DFT results

gaseous ReO3Br, name: bromotrioxorhenium / binary-encounter-Bethe (BEB) theory on Hartree-Fock orbitals with an ωB97M-V threshold (remark: not checked against measurements; Hartree-Fock's electronic state may differ from DFT's) / σ_ion (total, electron impact, 100 eV) 10.4 Å² / σ_ion (total, electron impact, 200 eV) 8.80 Å² / σ_ion (total, electron impact, 500 eV) 5.45 Å² / σ_ion (total, electron impact, 1000 eV) 3.38 Å²
bare α-Al2O3(0001), ordered monolayer of the thiol C12H23F3S (R-SH → RS* + H*, R = 12,12,12-trifluorododecyl, H* on a surface anion), 3.83 molecules per nm², 3 per cell / BEEF-vdW on rev-vdW-DF2 geometries (remark: not checked against measurements; includes a rearrangement of the surface; a surface atom has sunk, which raises the work function, and another form may be as low) / monolayer formation energy per molecule from the uncoated substrate and the vapor (negative values favorable) -1.87 eV
bare Ru(0001), surface Ru atom (bonded to 9 Ru, and to F of the adsorbate; level with the adsorbate-free surface's top heavy atom; one of 9 alike) beside reacted SF6 (split into F3S (on Ru) and 3 × F (on Ru)), coverage 0.99 per nm² / r²SCAN+rVV10 (remark: other products may be lower) / shortest Ru–Ru bond length 2.55 angstrom / longest Ru–Ru bond length 2.78 angstrom / Ru–F bond length to the adsorbate 2.28 angstrom
reaction Mo(CH2CHCH2)Cp(CO)2* → MoCp(CO)2* + CH2CHCH2* on Mo(110) precovered with 1.7 CH2CHCH2 per nm², surface cell area 1.75 nm² / RPBE//rev-vdW-DF2 (remark: an adsorbed state may be short-lived) / activation energy from the adsorbed reactant 0.06 eV
dissociation of adsorbed HCN into adsorbed CN and H on Co(0001) / r²SCAN+rVV10//rev-vdW-DF2 (remark: the same calculation in rev-vdW-DF2 missed its lab check) / activation energy from the adsorbed reactant 1.03 eV / ETS relative to the gas-phase reactant -1.05 eV
aqueous Al-N bond-breaking reaction between HCl and the [Al(OH)₃-NH₂]⁻ cluster model of AlN in caustic solution, 3 additional explicit water molecules, 1 M preassociated etchant, incoming ligand binds to the metal first / DLPNO-CCSD(T)/CBS//B3LYP-D4 plus ωB97M-V/SMD solvation (remark: this method missed its lab check; the change with temperature is unreliable; the metal has fewer neighbors than in many solids, so may react far more easily than its film; the metal may hold too few waters; ωB97M-V's barriers on metals are below measured ones) / log10 k (Eyring, per bond, k in s⁻¹, 80 °C, 1 M preassociated etchant) 7.0
gas-phase reaction Y(NEtMe)3 → YH(NEtMe)2 + MeN=CHMe / ωB97M(2)//PBE0-D3(BJ) (remark: not checked against measurements) / 298 K reaction enthalpy 174.6 kJ mol⁻¹
N2H4 adsorbed on bare anatase TiO2(101), coverage 0.86 per nm², intact / r²SCAN+rVV10 / minimum N-Ti distance between adsorbate N and surface Ti 2.22 angstrom / shortest H···O hydrogen-bond distance (adsorbate N-H donor) 2.12 angstrom / largest N-N bond length change upon adsorption 0.024 angstrom / maximum adsorption-induced N–H bond length change 0.009 angstrom
product complex of the gas-phase silylation Ti(N(CH3)2)2Cl2 + SiH4 → Ti(N(CH3)2)(SiH3)Cl2 + HN(CH3)2, spin singlet / r²SCAN-D4//ωB97X-D3(BJ) (remark: not checked against measurements) / enthalpy at 298 K with respect to the infinitely separated reactants 48.1 kJ mol⁻¹
amorphous multicomponent oxide with In, Ga and Zn cations in a mole ratio of 1:3:6, O atom (bonded to 1 In and 2 Ga; to 1 In, 2 Ga and 1 Zn without the defect; 3.49 Å from the defect) at an O vacancy (charge +2; the missing O was bonded to 1 Ga and 3 Zn; nearest metals Ga at 2.1 Å, Zn at 2.4 Å, Zn at 2.4 Å, Zn at 2.6 Å and Zn at 2.9 Å) / r2SCAN (remark: such values missed their lab check; a learned potential made the glass; includes a lasting rearrangement of the glass) / nuclear quadrupole coupling constant C_Q of ¹⁷O 5.13 MHz / quadrupolar asymmetry 0.27
CHF₃ on the siloxane-terminated α-quartz SiO₂(0001) surface, molecular adsorption, coverage 0.70 nm⁻² / r²SCAN+rVV10 / nearest nonbonded approach of adsorbate H to surface O 2.51 angstrom / maximum adsorption-induced C–F bond length change 0.005 angstrom / maximum adsorption-induced C–H bond length change -0.003 angstrom
bond cleavage in MoO(NH₃)(OH)* yielding MoO₂(NH₃)* and H* on the Mo/N-terminated (001) facet of β-phase Mo₂N / r²SCAN+rVV10//rev-vdW-DF2 (remark: the same calculation in rev-vdW-DF2 missed its lab check) / activation energy from the adsorbed reactant 0.86 eV
amorphous oxide of Ga and Zn in the atomic ratio 5:1, O atom (bonded to 3 Ga; 3.04 Å from the defect) at an O vacancy holding one H (charge -1; as H on metal; the missing O was bonded to 3 Ga; nearest metals Ga at 1.5 Å, Ga at 1.7 Å, Ga at 2.1 Å, Ga at 3.2 Å and Ga at 3.4 Å) / r2SCAN (remark: not checked against measurements; a learned potential made the glass; metals trap two of the electrons, and in HSE06 such forms are almost never as stable as charge +1; without the cell's charged background, about 0.2 eV higher per unit of positive charge; with the core hole its sign may differ) / initial-state contribution to the O 1s binding energy shift from the average over O atoms in the defect-free film -0.39 eV / change in the atom's initial-state O 1s binding energy on introducing the defect -0.16 eV
otherwise H-covered Si(110), band of the antisymmetric Si-Cl stretch of Cl bonded to Si (one mode per cell) at the reacting site after the step SiH2Cl2(g) → SiHCl2* + H* (at two bonded surface atoms (bare Si and bare Si)), 1.3 nm² cell / rev-vdW-DF2 (remark: not checked against measurements; the product may have lower forms) / per-cell infrared absorption intensity for light polarized normal to the surface 0.0 km/mol
reaction Ta(N(CH3)2)N* → Ta(N(CH3)2)* + N* on N-terminated ε-TaN(10-11) / harmonic transition-state theory on optB88-vdW//rev-vdW-DF2 (remark: the same calculation in rev-vdW-DF2 missed its lab check on barriers; the saddle has no imaginary mode on a rigid slab) / log10(k1/s⁻¹), forward step, T = 200 °C -1.6 / log10(k1/s⁻¹), forward step, T = 300 °C 0.8 / log10(k1/s⁻¹), forward step, T = 400 °C 2.6 / log₁₀(k_−1/s⁻¹), reverse step, per site with θ = 1 for each reacting adsorbate, T = 300 °C 9.0
amorphous multicomponent oxide with In, Ga and Zn cations in a mole ratio of 4:1:1, Ga atom (bonded to 5 O; 2.65 Å from the defect) at interstitial H (charge +1; as a hydroxyl; nearest metals Zn at 2.3 Å, In at 2.6 Å, Ga at 2.7 Å, In at 2.7 Å and In at 2.9 Å) / r2SCAN (remark: not checked against measurements; a learned potential made the glass; includes a lasting rearrangement of the glass; without the cell's charged background, about 0.2 eV higher per unit of positive charge; with the core hole its sign may differ) / initial-state contribution to the Ga 1s binding energy shift from the average over Ga atoms in the defect-free film 0.48 eV / change in the atom's initial-state Ga 1s binding energy on introducing the defect 0.36 eV